First-principles data

At the r2SCAN+U level, Y5V2O12 in P-1 shows a computed band gap of 1.05 eV.
At the r2SCAN+D4 level, tetragonal GeS₂ in P4₂/nmc shows an E_exfol of 15.8 meV/Å².
According to r2SCAN+rVV10, orthorhombic HfRhZn in Cmcm has a magnetization M of 0.00 μB per atom.
At the strained cells' stresses (r2SCAN+rVV10) level, monoclinic Cd₂Sn₂SbP₃ in C2 shows a longitudinal elastic stiffness given to AMSET of 97 GPa.